Calculated properties

At the r2SCAN level, monoclinic Ca2InPt2 [C2/c] (r2SCAN-optimized geometry with lattice parameters b < c < a) shows a product of bulk resistivity and electron mean free path ρ0λ (constant λ, conductivity averaged over directions) of 32.2 ×10⁻¹⁶ Ω m².
At the LAK level, CaCu5-type Cu5Sr (r2SCAN-relaxed structure) shows a ρ₀λ product along a (constant mean free path approximation) of 13.7 ×10⁻¹⁶ Ω m², a resistivity–mean free path product for transport along c, constant-λ approximation of 7.23 ×10⁻¹⁶ Ω m² and a product of bulk resistivity and electron mean free path ρ0λ (constant λ, conductivity averaged over directions) of 10.6 ×10⁻¹⁶ Ω m².
At the r2SCAN level, ZrAl3-type Pd3Tl [I4/mmm] (r2SCAN-relaxed structure) shows a ρ₀λ product along a (constant mean free path approximation) of 37.6 ×10⁻¹⁶ Ω m², a resistivity–mean free path product for transport along c, constant-λ approximation of 43.0 ×10⁻¹⁶ Ω m² and a product of bulk resistivity and electron mean free path ρ0λ (constant λ, conductivity averaged over directions) of 39.3 ×10⁻¹⁶ Ω m².
At the r2SCAN level, rhombohedral BaGe2Li2Mg2 [R-3m] (r2SCAN-relaxed structure) (remark: its Fermi surface is small, so slight doping could change this greatly) shows a ρ₀λ product along a (constant mean free path approximation) of 296 ×10⁻¹⁶ Ω m², a resistivity–mean free path product for transport along c, constant-λ approximation of 326 ×10⁻¹⁶ Ω m² and a product of bulk resistivity and electron mean free path ρ0λ (constant λ, conductivity averaged over directions) of 306 ×10⁻¹⁶ Ω m².
At the PBEsol level, CaPdAl [Pbcm] (r2SCAN structure, axes c < a < b) shows a ρ₀λ product along a (constant mean free path approximation) of 37.5 ×10⁻¹⁶ Ω m², a ρ₀λ product along b (constant mean free path approximation) of 12.7 ×10⁻¹⁶ Ω m², a resistivity–mean free path product for transport along c, constant-λ approximation of 20.3 ×10⁻¹⁶ Ω m² and a product of bulk resistivity and electron mean free path ρ0λ (constant λ, conductivity averaged over directions) of 19.4 ×10⁻¹⁶ Ω m².
According to r2SCAN+SOC, orthorhombic AuCaIn2 [Cmcm] (r2SCAN cell and atomic positions, with b > c > a) has a ρ₀λ product along a (constant mean free path approximation) of 17.3 ×10⁻¹⁶ Ω m², a ρ₀λ product along b (constant mean free path approximation) of 24.4 ×10⁻¹⁶ Ω m², a resistivity–mean free path product for transport along c, constant-λ approximation of 23.0 ×10⁻¹⁶ Ω m² and a product of bulk resistivity and electron mean free path ρ0λ (constant λ, conductivity averaged over directions) of 21.1 ×10⁻¹⁶ Ω m².
According to HSE06, tetragonal Ge2LuNi2 [I4/mmm] (r2SCAN-relaxed structure) has a ρ₀λ product along a (constant mean free path approximation) of 12.4 ×10⁻¹⁶ Ω m², a resistivity–mean free path product for transport along c, constant-λ approximation of 8.00 ×10⁻¹⁶ Ω m² and a product of bulk resistivity and electron mean free path ρ0λ (constant λ, conductivity averaged over directions) of 10.5 ×10⁻¹⁶ Ω m².
At the HSE06 level, tetragonal Ag3Ca5 [I4/mcm] (r2SCAN-relaxed structure) shows a ρ₀λ product along a (constant mean free path approximation) of 18.8 ×10⁻¹⁶ Ω m², a resistivity–mean free path product for transport along c, constant-λ approximation of 21.3 ×10⁻¹⁶ Ω m² and a product of bulk resistivity and electron mean free path ρ0λ (constant λ, conductivity averaged over directions) of 19.6 ×10⁻¹⁶ Ω m².
According to PBEsol, hexagonal AlPb3Zr5 [P6_3/mcm] (r2SCAN-relaxed structure) has a ρ₀λ product along a (constant mean free path approximation) of 42.1 ×10⁻¹⁶ Ω m², a resistivity–mean free path product for transport along c, constant-λ approximation of 11.9 ×10⁻¹⁶ Ω m² and a product of bulk resistivity and electron mean free path ρ0λ (constant λ, conductivity averaged over directions) of 22.8 ×10⁻¹⁶ Ω m².
At the r2SCAN+SOC level, CaCu4In [F-43m] (remark: not checked against measurements) shows a ρ₀λ product (constant mean free path approximation) of 11.8 ×10⁻¹⁶ Ω m².
At the LAK level, Ni3Si [Pm-3m] (remark: not checked against measurements) shows a ρ₀λ product (constant mean free path approximation) of 21.9 ×10⁻¹⁶ Ω m².
At the r2SCAN+SOC level, hexagonal Al3Ir [P6_3/mmc] (r2SCAN-relaxed structure) shows a ρ₀λ product along a (constant mean free path approximation) of 35.5 ×10⁻¹⁶ Ω m², a resistivity–mean free path product for transport along c, constant-λ approximation of 19.9 ×10⁻¹⁶ Ω m² and a product of bulk resistivity and electron mean free path ρ0λ (constant λ, conductivity averaged over directions) of 28.1 ×10⁻¹⁶ Ω m².